First-principles data

86° asymmetric grain boundary (8 9̄ 1 5)/(4 3̄ 1̄ 1̄5) containing O solute atoms in close-packed hexagonal Ru, lowest-energy configuration from the search, coverage 1.93 nm⁻² | DFT-r2SCAN (remark: not checked against measurements; the solute changed the boundary's structure) | average segregation energy per solute atom (reference: most stable site in bulk Ru, negative if bound) -2.76 eV